{"formula": "amorphous SiO2 with 4.1 OH per nm², carrying the product of O-H* + Mo(MeCp)(CO)2(NO) → O-Mo(CO)2(NO)* + MeCpH", "case": "reaction Mo(CO)2(NO)* + H2 → Mo(CO)(NO)(H2)* + CO, 1.45 nm² cell", "xc": "optB88-vdW//r2SCAN+rVV10", "remark": "not checked against measurements; one patch of a glass that a learned potential made; the saddle may be that of another motion; the slab has a lower form", "Ea from the adsorbed state [eV]": 1.64, "TS energy relative to separated reactants [eV]": 1.38}
{"formula": "pristine W(110)", "case": "tetrakis(ethylmethylamido)hafnium adsorbed on a full inhibitor layer of aniline (bound by aniline → C6H6N* + ½ H2; 2.7 per nm²), less one molecule per cell,, 1.48 nm² cell, gas at 10 Pa", "xc": "transition-state theory on r2SCAN+rVV10", "remark": "not checked against measurements; with estimated vibrations", "log10 of the equilibrium fractional coverage by the intact molecule at 250 °C, ignoring reactions": -5.6}
{"formula": "a-Al2O3 with an OH site density of 7.2 sites/nm²", "case": "reaction O-H* + MoO2Cl2 → O-MoO2Cl* + HCl at a full inhibitor layer of octylphosphonic acid (bound by OctPO3H2 → OctPO3H2*; 4.5 per nm²), less one molecule per cell,, 1.11 nm² cell, gas at 10 Pa", "xc": "transition-state theory on HSE06-D3(BJ)//r2SCAN+rVV10", "remark": "not checked against measurements; from a constrained structure, not a true saddle; one patch of a glass that a learned potential made; the reference layer relaxed to a lower form; the slab has a lower form; the top may be a constrained point on the way into the layer; with estimated vibrations", "log10 of the net rate per site in s⁻¹ at 250 °C, for this reaction in the absence of competing ones": -3.0, "log10 of the net rate per site in s⁻¹ at 400 °C, for this reaction in the absence of competing ones": -2.4, "log10 of the net rate per site in s⁻¹ at 550 °C, for this reaction in the absence of competing ones": -2.0}
{"formula": "pristine Ru(0001)", "case": "bis(acetylacetonato)dicarbonylruthenium adsorbed on a full inhibitor layer of butanethiol (bound by BuSH → C4H9S* + ½ H2; 5.7 per nm²), 1.57 nm² cell, gas at 10 Pa", "xc": "transition-state theory on r2SCAN+rVV10", "remark": "not checked against measurements; with estimated vibrations", "log10 of the equilibrium fractional coverage by the intact molecule at 250 °C, ignoring reactions": -9.8}
{"formula": "bare Cu(111)", "case": "reaction Mn(iPr-amd)2 → C16H33MnN4* + H* (by C-H scission; Mn(iPr-amd)2 = bis(N,N'-diisopropylacetamidinato)manganese), 1.48 nm² cell, gas at 10 Pa", "xc": "transition-state theory on rev-vdW-DF2//r2SCAN+rVV10", "remark": "this method missed its lab check on sticking probabilities; crowded by its periodic images; the adsorbed molecule has a nearly broken bond; with estimated vibrations", "Arrhenius activation energy at 250 °C, relative to the adsorbed state [eV]": 1.09, "log10 k_fwd (k_fwd in s⁻¹, adsorbed reactant) at 250 °C": 4.6}
{"formula": "bare TiN(100)", "case": "inhibitor layer of acetone (bound by acetone → C3H5O* + ½ H2), 1.78 nm² cell", "xc": "rev-vdW-DF2//r2SCAN+rVV10", "remark": "r2SCAN+rVV10 missed its lab check on layers' densities and losses", "saturated surface coverage, with filling stopped when sites run out or the energy gain per further molecule is more than 0.5 eV below that of the first [molecules per nm²]": 3.4}
{"formula": "amorphous Si3N4 surface with 4.3 F atoms and 4.3 NH groups per nm²", "case": "reaction F* + Hf(MeCp)2Me(OMe) → OMe* + Hf(MeCp)2MeF (Hf(MeCp)2Me(OMe) = methoxo(methyl)bis(methylcyclopentadienyl)hafnium), 1.16 nm² cell, gas at 10 Pa", "xc": "transition-state theory on HSE06-D3(BJ)//r2SCAN+rVV10", "remark": "r2SCAN+rVV10 missed its lab check on sticking probabilities; a higher saddle may lie on the way; its edge-sharing tetrahedra may be unusually reactive; one patch of a glass that a learned potential made; the slab has a lower form", "log10 k_fwd (k_fwd in s⁻¹, adsorbed reactant) at 250 °C": -1.0}
{"formula": "amorphous Si2N2O substrate exposing 1.7 NH2, 3.4 OH and 3.4 NH sites per square nanometer", "case": "reaction N-H* + Ru(PhEt)(Et-chd) → N-Ru(PhEt)(Et-chd·H)* (Ru(PhEt)(Et-chd) = (1-ethyl-1,4-cyclohexadiene)(ethylbenzene)ruthenium), 1.18 nm² cell", "xc": "r2SCAN+rVV10", "remark": "its edge-sharing tetrahedra may be unusually reactive; one patch of a glass that a learned potential made; the slab has a lower form", "newly formed H-C bond length in the product [Å]": 1.09, "newly formed Ru-N bond length in the product [Å]": 2.40}
{"formula": "pristine Mo(110)", "case": "reaction [C5H13O2Si]* + Ru(tmm)(CO)3 → [C5H13O2Si]Ru(tmm)(CO)2* + CO (Ru(tmm)(CO)3 = tricarbonyl(trimethylenemethane)ruthenium) at a full inhibitor layer of trimethoxy(propyl)silane (bound by Si(nPr)(OMe)3 → SiC5H13O2* + CH2O* + ½ H2; 2.0 per nm²), 1.54 nm² cell, gas at 10 Pa", "xc": "transition-state theory on r2SCAN+rVV10", "remark": "not checked against measurements; from a constrained structure, not a true saddle; with estimated vibrations", "log10 k_fwd (k_fwd in s⁻¹, adsorbed reactant) at 250 °C": -7.9}
{"formula": "amorphous HfO2 with 6.7 OH per nm²", "case": "reaction O-H* + HfCp(NMe2)3 → O-Hf(C5H5)(NMe2)2* + HNMe2 (HfCp(NMe2)3 = (cyclopentadienyl)tris(dimethylamido)hafnium) at a full inhibitor layer of 1-octanethiol (bound by OctSH + OH* → C8H17S* + H2O; 4.2 per nm²), 1.19 nm² cell, gas at 10 Pa", "xc": "transition-state theory on r2SCAN+rVV10", "remark": "not checked against measurements; from a constrained structure, not a true saddle; one patch of a glass that a learned potential made; with estimated vibrations", "log₁₀ of the Arrhenius prefactor for the surface reaction starting from the adsorbed state, in s⁻¹, at 250 °C": 8.1, "log10 k_fwd (k_fwd in s⁻¹, adsorbed reactant) at 250 °C": -112.9}
{"formula": "Cu2O(100) with 5.6 bridging OH/nm² (model of native copper oxide)", "case": "reaction O-H* + HfCl4 → O-HfCl3* + HCl at a full inhibitor layer of 3-hexyne (bound by hexyne + H* → C6H11*; 2.8 per nm²), 1.43 nm² cell", "xc": "HSE06-D3(BJ)//r2SCAN+rVV10", "remark": "not checked against measurements", "overall reaction energy, separated reactants to separated products [eV]": -0.83}
{"formula": "H-passivated Ge(100)-2×1 with each dimer atom bonded to one H", "case": "reaction Ge-H* + HfCl4 → Ge-Cl* + HfHCl3, 1.28 nm² cell", "xc": "rev-vdW-DF2//r2SCAN+rVV10", "remark": "not checked against measurements", "reaction energy with the products still adsorbed, referenced to the separated reactants [eV]": 0.55, "overall reaction energy, separated reactants to separated products [eV]": 1.23, "by-product desorption energy [eV]": 0.68}
{"formula": "hydroxylated wurtzite ZnO(0001) (5.6 bridging OH/nm²)", "case": "reaction [C6H5N]H* + Ru(EtCp)2 → [C6H5N]Ru(EtCp)* + EtCpH (Ru(EtCp)2 = bis(ethylcyclopentadienyl)ruthenium) at a full inhibitor layer of aniline (bound by aniline + OH* → C6H6N* + H2O; 4.9 per nm²), less one molecule per cell,, 1.44 nm² cell, gas at 10 Pa", "xc": "transition-state theory on optB88-vdW//r2SCAN+rVV10", "remark": "not checked against measurements; from a constrained structure, not a true saddle; the final products' energy is unknown; the polar slab has an unscreened field; with estimated vibrations", "log10 of the net rate per site in s⁻¹ at 150 °C, for this reaction in the absence of competing ones": -65.0, "log10 of the net rate per site in s⁻¹ at 250 °C, for this reaction in the absence of competing ones": -52.7, "log10 of the net rate per site in s⁻¹ at 350 °C, for this reaction in the absence of competing ones": -44.4}
{"formula": "hydroxylated m-ZrO2(-111) surface (4.5 bridging OH/nm²)", "case": "MoCl5 adsorbed on a full inhibitor layer of trimethoxy(propyl)silane (bound by Si(nPr)(OMe)3 + H* → SiC5H13O2* + CH4O; 2.3 per nm²), less one molecule per cell,, 1.33 nm² cell, gas at 10 Pa", "xc": "transition-state theory on optB88-vdW//r2SCAN+rVV10", "remark": "not checked against measurements; with estimated vibrations", "log10 of the equilibrium fractional coverage by the intact molecule at 400 °C, ignoring reactions": -2.7}
{"formula": "hexagonal La2O3(0001) surface with a hydroxyl density of 10.0 OH/nm²", "case": "reaction Ru(dmbd)(CO)3 → RuC9H10O3* (in which the surface's O-H bond parts; Ru(dmbd)(CO)3 = tricarbonyl(2,3-dimethylbutadiene)ruthenium), 1.20 nm² cell", "xc": "rev-vdW-DF2//r2SCAN+rVV10", "remark": "not checked against measurements; the slab has a lower form; the surface has many forms, and lower ones may exist", "reaction energy with the products still adsorbed, referenced to the separated reactants [eV]": -1.02}
{"formula": "pristine Ir(111)", "case": "reaction MoCl5 → MoCl4* + Cl* at a full inhibitor layer of aniline (bound by aniline → aniline*; 1.3 per nm²), 1.59 nm² cell, gas at 10 Pa", "xc": "transition-state theory on rev-vdW-DF2//r2SCAN+rVV10", "remark": "not checked against measurements; with estimated vibrations", "log10 k_fwd (k_fwd in s⁻¹, adsorbed reactant) at 400 °C": 10.4}
{"formula": "clean (110)-oriented NiAl surface", "case": "reaction Ru(EtCp)2 → Ru(EtCp)* + EtCp* (Ru(EtCp)2 = bis(ethylcyclopentadienyl)ruthenium), 0.92 nm² cell", "xc": "rev-vdW-DF2//r2SCAN+rVV10", "remark": "r2SCAN+rVV10 missed its lab check on barriers; a lower path may exist; crowded by its periodic images", "Ea from the adsorbed state [eV]": 1.91, "TS energy relative to separated reactants [eV]": 1.05}
{"formula": "model of the native oxide film on cobalt, wurtzite CoO(0001) with bridging OH at a surface density of 5.7 nm⁻²", "case": "reaction Ru(tmm)(CO)3 → Ru(tmm)(CO)2* + CO (Ru(tmm)(CO)3 = tricarbonyl(trimethylenemethane)ruthenium) at a full inhibitor layer of ethanol (bound by EtOH + OH* → C2H5O* + H2O; 5.7 per nm²), less one molecule per cell,, 1.40 nm² cell, gas at 10 Pa", "xc": "transition-state theory on rev-vdW-DF2//r2SCAN+rVV10", "remark": "not checked against measurements; from a constrained structure, not a true saddle; this method nearly closes the oxide's gap; with estimated vibrations", "log10 k_fwd (k_fwd in s⁻¹, adsorbed reactant) at 250 °C": -11.8}
{"formula": "OH-terminated a-MoO3 (4.1 OH/nm²) as a model for molybdenum native oxide", "case": "MoO2Cl2 adsorbed on a full inhibitor layer of acetic acid (bound by AcOH + OH* → C2H3O2* + H2O; 4.1 per nm²), 1.46 nm² cell, gas at 10 Pa", "xc": "transition-state theory on rev-vdW-DF2//r2SCAN+rVV10", "remark": "not checked against measurements; a structure isn't fully relaxed; one patch of a glass that a learned potential made; the reference layer relaxed to a lower form; with estimated vibrations", "log10 of the equilibrium fractional coverage by the intact molecule at 400 °C, ignoring reactions": -9.7}
{"formula": "H-passivated Si(100)-2×1 with each dimer atom bonded to one H", "case": "bis(acetylacetonato)dicarbonylruthenium adsorbed, 2.36 nm² cell, gas at 10 Pa", "xc": "transition-state theory on r2SCAN+rVV10", "remark": "not checked against measurements", "log10 of the equilibrium fractional coverage by the intact molecule at 250 °C, ignoring reactions": -10.0}
{"formula": "disordered RuO2 layer on Ru(0001), with 3.8 OH per nm² (a model of ruthenium's native oxide), carrying the product of MoCl5 → MoCl4* + Cl*", "case": "H2 adsorbed, 1.57 nm² cell", "xc": "transition-state theory on rev-vdW-DF2//r2SCAN+rVV10", "remark": "not checked against measurements; a structure isn't fully relaxed; its electronic state is in doubt; one patch of a glass that a learned potential made; the precursor's own reaction is doubtful", "log10 of the first-order rate constant for molecular desorption in s⁻¹ at 250 °C": 12.9, "log10 of the first-order rate constant for molecular desorption in s⁻¹ at 350 °C": 12.8, "log10 of the first-order rate constant for molecular desorption in s⁻¹ at 450 °C": 12.8}
{"formula": "pristine Pt(111)", "case": "reaction Ru(tmm)(CO)3 → Ru(tmm)(CO)2* + CO* (Ru(tmm)(CO)3 = tricarbonyl(trimethylenemethane)ruthenium) at a full inhibitor layer of acetic acid (bound by AcOH → C2H3O2* + ½ H2; 7.2 per nm²), less one molecule per cell,, 1.67 nm² cell", "xc": "rev-vdW-DF2//r2SCAN+rVV10", "remark": "not checked against measurements; a higher saddle may lie on the way; a surface atom is drawn up, over an unknown barrier; from a constrained structure, not a true saddle; includes a rearrangement of the surface; the inhibitors move aside, over an unknown barrier; the top is only an upper limit; the top may be a constrained point on the way into the layer", "TS energy relative to separated reactants [eV]": 2.45, "ΔETS = ETS(with inhibitor) − ETS(without inhibitor), best site on each surface [eV]": 5.45}
{"formula": "clean TiSi2(001) with the C54 structure", "case": "H2O adsorbed on a full inhibitor layer of bis(dimethylamino)dimethylsilane (bound by SiMe2(NMe2)2 → SiC4H12N* + C2H6N*; 1.3 per nm²), 1.57 nm² cell", "xc": "optB88-vdW//r2SCAN+rVV10", "remark": "r2SCAN+rVV10 missed its lab check on layers' densities and losses; the slab has a lower form", "energy change on adsorption of the intact molecule (negative if bound) [eV]": -0.71}